Relaxed structures from a DFT study of these cases:
- the reaction Al(CF3COO)2* + F* + CF3COOH(g) → Al(CF3COO)3* + HF(g) at a top Al atom (originally bonded to 6 F) on α-AlF3(01-12) at its sixfold site
- the reaction Al(CF3COO)3* → Al vacancy + Al(CF3COO)3(g) at a top Al atom (originally bonded to 6 F) on α-AlF3(01-12) at its sixfold site
- the reaction Al* + 3 F* → Al vacancy + AlF3(g) at a top Al atom (originally bonded to 6 F) on α-AlF3(01-12) at its sixfold site
- the reaction Al* + 3 F* + 3 CF3COOH(g) → Al vacancy + Al(CF3COO)3(g) + 3 HF(g) at a top Al atom (originally bonded to 6 F) on α-AlF3(01-12) at its sixfold site
- the vacancy left by removing a top Al atom (originally bonded to 6 F) and 3 F on α-AlF3(01-12) at its sixfold site
- the etch reaction AlF3(s) + 3 CF3COOH(g) → Al(CF3COO)3(g) + 3 HF(g) of bulk AlF3 (R-3c)
- a top Al atom (originally bonded to 6 F) carrying 2 CF3COO (the surface has 2 F fewer) on α-AlF3(01-12) at its sixfold site
- a top Al atom (originally bonded to 6 F) carrying 3 CF3COO (the surface has 3 F fewer) on α-AlF3(01-12) at its sixfold site

They can include metastable forms and reference structures, such as a clean host or a free molecule. Learned potentials proposed many of the starting structures, and made any amorphous part.

A slab (Al48C6F150O6), relaxed in r2SCAN+rVV10 with the first 56 atoms held:
210
Lattice="13.872 0 0 0.5614 13.8607 0 0 0 30" pbc="T T F"
F 6.68 0.451 6
F 13.616 0.451 6.001
F 3.353 3.916 6
F 10.285 3.914 6.001
F 6.958 7.379 6.001
F 13.898 7.383 6
F 3.633 10.847 6
F 10.57 10.849 6
F 1.965 0.369 7.363
F 8.901 0.369 7.363
F 3.991 1.794 7.396
F 10.927 1.794 7.397
F 5.574 3.834 7.363
F 12.509 3.834 7.362
F 0.663 5.26 7.395
F 7.6 5.259 7.396
F 2.246 7.3 7.363
F 9.181 7.299 7.362
F 4.272 8.725 7.396
F 11.207 8.725 7.395
F 5.854 10.765 7.363
F 12.791 10.765 7.363
F 0.944 12.19 7.396
F 7.88 12.19 7.396
Al 0.153 0.141 7.579
Al 7.089 0.141 7.579
Al 3.762 3.606 7.579
Al 10.697 3.606 7.58
Al 0.434 7.072 7.579
Al 7.37 7.071 7.579
Al 4.042 10.536 7.579
Al 10.978 10.537 7.579
Al 3.605 0.18 7.966
Al 10.541 0.18 7.967
Al 0.277 3.646 7.966
Al 7.214 3.645 7.967
Al 3.886 7.111 7.966
Al 10.822 7.111 7.965
Al 0.559 10.576 7.966
Al 7.494 10.576 7.966
F 6.93 1.913 8.076
F 13.866 1.913 8.076
F 2.002 3.298 8.083
F 8.938 3.297 8.086
F 3.603 5.378 8.076
F 10.539 5.378 8.075
F 5.611 6.763 8.085
F 12.546 6.763 8.082
F 7.211 8.843 8.075
F 14.147 8.843 8.077
F 2.283 10.227 8.084
F 9.219 10.228 8.083
F 3.883 12.308 8.076
F 10.819 12.308 8.077
F 5.891 13.693 8.084
F 12.827 13.693 8.084
F 4.145 3.339 9.415
F 0.811 6.8 9.42
F 7.747 6.802 9.415
F 4.419 10.265 9.409
F 1.081 13.747 9.447
F 8.043 13.734 9.42
F 11.059 3.343 9.454
F 11.337 10.285 9.453
F 3.28 0.614 9.609
F 10.249 0.579 9.631
F 6.921 4.076 9.614
F 13.849 4.056 9.618
F 3.564 7.542 9.611
F 10.513 7.53 9.617
F 7.184 11.024 9.602
F 14.102 11.003 9.609
F 5.464 0.609 10.846
F 7.872 8.952 10.848
F 2.399 10.994 10.848
F 4.55 12.416 10.848
F 12.397 0.584 10.937
F 0.681 2.001 10.936
F 7.616 2.018 10.871
F 2.141 4.067 10.862
F 4.278 5.491 10.87
F 11.214 5.473 10.9
F 5.732 7.537 10.865
F 12.673 7.529 10.878
F 0.953 8.94 10.863
F 9.349 11.004 10.933
F 11.497 12.399 10.935
F 9.078 4.056 10.951
Al 7.213 0.284 11.132
Al 3.886 3.747 11.13
Al 0.55 7.205 11.137
Al 7.486 7.211 11.128
Al 4.147 10.68 11.117
Al 0.277 0.267 11.187
Al 10.837 3.732 11.204
Al 11.098 10.663 11.204
Al 3.752 0.285 11.329
Al 7.353 3.748 11.348
Al 4.02 7.219 11.342
Al 0.69 10.665 11.329
Al 7.616 10.683 11.316
Al 10.686 0.261 11.379
Al 0.432 3.746 11.353
Al 10.959 7.2 11.355
F 3.497 2.045 11.609
F 10.44 2.012 11.648
F 5.597 3.418 11.584
F 12.566 3.397 11.608
F 7.093 5.513 11.602
F 14.041 5.51 11.61
F 2.269 6.888 11.61
F 9.199 6.89 11.603
F 3.763 8.984 11.604
F 10.7 8.964 11.633
F 12.824 10.326 11.614
F 5.859 10.361 11.576
F 7.371 12.45 11.6
F 14.322 12.421 11.619
F 2.563 13.808 11.627
F 9.492 13.813 11.635
F 3.82 11.156 12.847
F 6.908 0.76 12.866
F 3.614 4.23 12.866
F 10.618 4.167 12.94
F 7.174 7.669 12.858
F 14.123 7.681 12.877
F 13.807 0.688 12.959
F 1.084 10.371 13.048
F 7.953 10.382 13.015
F 10.868 11.116 12.974
F 4.777 13.844 13.022
F 0.884 3.516 13.055
F 7.652 3.467 13.068
F 11.354 6.931 13.062
F 4.407 6.972 13.063
F 11.643 13.776 13.142
F 2.219 0.7 14.242
F 11.347 2.081 14.234
F 4.343 2.167 14.309
F 5.98 11.096 14.321
F 1.25 12.538 14.284
F 8.191 12.555 14.344
F 9.067 0.733 14.414
F 12.752 4.173 14.362
F 1.011 5.65 14.435
F 7.875 5.61 14.415
F 2.399 7.643 14.424
F 9.321 7.593 14.415
F 11.541 9.017 14.388
F 4.559 9.111 14.423
F 12.945 11.111 14.434
Al 7.321 0.419 14.511
Al 4.011 3.897 14.516
Al 7.587 7.346 14.507
Al 0.659 7.378 14.53
Al 4.251 10.847 14.491
Al 0.514 0.42 14.593
F 5.745 4.137 14.557
Al 11.027 3.849 14.666
Al 11.223 10.709 14.674
Al 3.94 0.435 14.826
Al 0.842 10.819 14.841
Al 7.723 10.785 14.805
Al 10.812 0.504 14.866
F 9.287 3.465 14.909
Al 0.599 3.904 14.886
Al 7.533 3.853 14.907
Al 11.099 7.303 14.902
Al 4.162 7.354 14.904
F 9.478 10.422 14.911
F 5.706 0.056 15.075
F 7.159 2.047 15.149
F 0.283 2.108 15.051
F 2.405 3.539 15.094
F 3.829 5.557 15.094
F 10.759 5.552 15.082
F 5.955 7.012 15.081
F 12.922 7.008 15.107
F 0.503 9.039 15.138
F 7.391 8.997 15.081
F 2.633 10.505 15.074
F 4.116 12.498 15.102
O 10.892 12.622 15.409
O 12.699 0.07 15.514
F 1.242 0.083 16.402
F 3.675 0.911 16.401
F 7.423 11.213 16.385
F 0.624 11.349 16.424
O 10.511 1.282 16.528
O 11.261 3.402 16.465
F 7.412 4.226 16.527
F 0.344 4.256 16.493
F 10.811 7.746 16.48
F 3.885 7.757 16.494
O 11.21 10.857 16.609
C 10.822 12.029 16.586
C 13.389 13.547 16.793
C 10.817 2.396 17.042
F 8.94 13.369 17.08
C 0.28 0.107 17.44
O 12.561 13.044 17.493
C 9.853 12.575 17.697
F 0.215 1.359 17.851
F 9.245 11.541 18.237
F 1.26 13.189 18.382
C 10.615 2.497 18.573
F 10.416 13.279 18.654
F 9.361 2.163 18.877
F 10.861 3.718 19.011
F 11.451 1.64 19.181

A slab (Al48C6F150O6), relaxed in r2SCAN+rVV10 with the first 56 atoms held:
210
Lattice="13.872 0 0 0.5614 13.8607 0 0 0 30" pbc="T T F"
F 6.68 0.451 6
F 13.616 0.451 6.001
F 3.353 3.916 6
F 10.285 3.914 6.001
F 6.958 7.379 6.001
F 13.898 7.383 6
F 3.633 10.847 6
F 10.57 10.849 6
F 1.965 0.369 7.363
F 8.901 0.369 7.363
F 3.991 1.794 7.396
F 10.927 1.794 7.397
F 5.574 3.834 7.363
F 12.509 3.834 7.362
F 0.663 5.26 7.395
F 7.6 5.259 7.396
F 2.246 7.3 7.363
F 9.181 7.299 7.362
F 4.272 8.725 7.396
F 11.207 8.725 7.395
F 5.854 10.765 7.363
F 12.791 10.765 7.363
F 0.944 12.19 7.396
F 7.88 12.19 7.396
Al 0.153 0.141 7.579
Al 7.089 0.141 7.579
Al 3.762 3.606 7.579
Al 10.697 3.606 7.58
Al 0.434 7.072 7.579
Al 7.37 7.071 7.579
Al 4.042 10.536 7.579
Al 10.978 10.537 7.579
Al 3.605 0.18 7.966
Al 10.541 0.18 7.967
Al 0.277 3.646 7.966
Al 7.214 3.645 7.967
Al 3.886 7.111 7.966
Al 10.822 7.111 7.965
Al 0.559 10.576 7.966
Al 7.494 10.576 7.966
F 6.93 1.913 8.076
F 13.866 1.913 8.076
F 2.002 3.298 8.083
F 8.938 3.297 8.086
F 3.603 5.378 8.076
F 10.539 5.378 8.075
F 5.611 6.763 8.085
F 12.546 6.763 8.082
F 7.211 8.843 8.075
F 14.147 8.843 8.077
F 2.283 10.227 8.084
F 9.219 10.228 8.083
F 3.883 12.308 8.076
F 10.819 12.308 8.077
F 5.891 13.693 8.084
F 12.827 13.693 8.084
F 4.146 3.34 9.417
F 0.804 6.811 9.423
F 7.745 6.791 9.413
F 4.408 10.262 9.406
F 11.345 10.276 9.436
F 1.096 13.745 9.433
F 8.038 13.746 9.448
F 11.06 3.355 9.465
F 3.31 0.608 9.617
F 10.257 0.591 9.629
F 6.933 4.06 9.62
F 13.847 4.066 9.613
F 3.561 7.533 9.613
F 10.511 7.529 9.62
F 7.16 11.025 9.592
F 14.077 10.999 9.606
F 7.86 8.938 10.816
F 2.377 10.984 10.832
F 5.486 0.606 10.892
F 12.413 0.594 10.914
F 0.698 2.015 10.914
F 7.631 2.006 10.913
F 2.147 4.075 10.856
F 4.274 5.489 10.888
F 11.213 5.488 10.932
F 5.722 7.527 10.87
F 12.659 7.547 10.89
F 0.925 8.95 10.876
F 9.335 11.001 10.868
F 4.554 12.404 10.86
F 11.507 12.402 10.912
F 9.085 4.054 10.967
Al 3.889 3.739 11.133
Al 0.538 7.213 11.139
Al 7.477 7.201 11.123
Al 4.131 10.675 11.112
Al 0.298 0.277 11.163
Al 7.232 0.272 11.197
Al 10.842 3.738 11.22
Al 11.075 10.676 11.161
Al 3.777 0.276 11.347
Al 0.437 3.759 11.343
Al 4.01 7.216 11.349
Al 0.665 10.678 11.326
Al 7.606 10.666 11.29
Al 10.708 0.266 11.371
Al 7.358 3.735 11.359
Al 10.947 7.218 11.365
F 3.501 2.037 11.617
F 5.6 3.414 11.584
F 12.574 3.402 11.61
F 7.095 5.506 11.602
F 14.028 5.522 11.596
F 2.257 6.895 11.614
F 9.192 6.9 11.612
F 3.751 8.979 11.6
F 10.681 8.989 11.627
F 5.85 10.338 11.556
F 12.787 10.354 11.629
F 7.377 12.42 11.602
F 14.32 12.434 11.597
F 2.58 13.801 11.614
F 9.527 13.787 11.636
F 10.459 2.01 11.663
F 3.737 11.133 12.833
F 6.976 0.713 12.947
F 13.863 0.704 12.914
F 3.619 4.208 12.871
F 7.161 7.665 12.855
F 14.109 7.68 12.884
F 10.751 11.167 12.938
F 0.89 3.576 13.042
F 10.629 4.182 12.957
F 8.02 10.292 12.97
F 4.818 13.821 13.034
F 7.655 3.466 13.078
F 4.384 6.992 13.08
F 11.329 7.013 13.094
F 1.002 10.386 13.057
F 11.734 13.754 13.132
F 5.925 11.042 14.067
F 8.171 12.468 14.145
F 2.299 0.688 14.223
F 11.379 2.112 14.234
F 1.209 12.538 14.238
F 9.162 0.745 14.259
F 4.372 2.149 14.35
F 12.744 4.219 14.385
F 7.86 5.612 14.408
F 2.372 7.665 14.449
Al 0.618 0.449 14.531
Al 4.014 3.874 14.521
F 0.984 5.679 14.487
Al 7.557 7.337 14.506
Al 0.634 7.406 14.543
F 9.293 7.612 14.457
F 4.512 9.112 14.502
F 11.449 9.128 14.487
Al 4.213 10.842 14.47
F 12.823 11.192 14.47
Al 7.445 0.335 14.643
F 5.745 4.122 14.552
Al 11.112 10.834 14.607
Al 11.03 3.87 14.692
Al 7.614 10.786 14.687
Al 10.853 0.527 14.827
Al 0.787 10.858 14.845
Al 4.013 0.404 14.854
F 0.263 2.135 14.934
F 9.294 3.491 14.916
Al 7.53 3.829 14.909
Al 0.595 3.915 14.885
Al 4.132 7.338 14.931
Al 11.065 7.342 14.938
F 5.766 0.033 15.11
F 2.399 3.534 15.084
F 3.821 5.541 15.085
F 10.757 5.581 15.11
F 5.933 7.02 15.097
F 12.885 7.072 15.12
F 7.364 9.011 15.052
F 0.457 9.077 15.125
F 9.431 10.492 15.06
F 2.578 10.552 15.079
F 4.174 12.464 15.113
F 7.248 2.019 15.18
O 10.765 12.586 15.447
O 12.63 0.069 15.477
F 7.108 11.295 16.193
O 0.739 0.113 16.369
F 3.653 0.851 16.415
F 0.462 11.348 16.425
C 9.797 12.61 16.366
O 8.858 13.381 16.366
O 10.476 1.241 16.498
O 11.212 3.369 16.498
F 0.334 4.21 16.502
F 7.38 4.249 16.514
F 3.843 7.693 16.53
F 10.786 7.779 16.523
C 13.958 13.821 16.525
C 10.712 2.364 17.033
F 11.096 10.813 17.18
C 9.988 11.546 17.512
F 8.992 10.715 17.661
F 12.321 13.029 18.037
C 13.473 13.675 17.967
F 12.741 1.066 18.434
C 10.257 2.524 18.506
F 9.116 3.213 18.499
F 10.185 12.171 18.659
F 14.372 13.067 18.704
F 10.035 1.338 19.074
F 11.163 3.187 19.212
